Simulation summary

When substitutional boron on the carbon site complexed with a hydrogen interstitial in 4H-SiC in P63mc (on the quasi-cubic site of C, net spin 1 μB at charge -1 and 0 μB at charge -2) is calculated with HSE06 (remark: one charge is never the lowest (negative U); the pair isn't bound at some charges; one vibration describes it poorly; such values missed their lab check), the Huang–Rhys factor in charge state -1, starting from the geometry of charge state -2 is 9.9, the ħω_eff, charge state q = -1, along the -1/-2 configuration coordinate is 97 meV, the ħω_eff, charge state q = -2, along the -1/-2 configuration coordinate is 103 meV and the emission FWHM at 0 K for hole capture in charge state -2 is 0.46 eV. When substitutional calcium on the aluminum site complexed with substitutional chlorine on the oxygen site in alpha-Al2O3 in R-3c (charge +1, spin 1/2, about C1 symmetry, nucleus: Cl with 3 Al at 2.13 to 2.24 Å and 1 Ca at 2.51 Å, part of the defect, 6.03 Å from the atom with the most spin) is calculated with DD-PBE0 on HSE06 geometries, the ³⁵Cl NQCC is 16.3 MHz and the N↑ − N↓ in the atom's Voronoi cell is 0.002 electrons.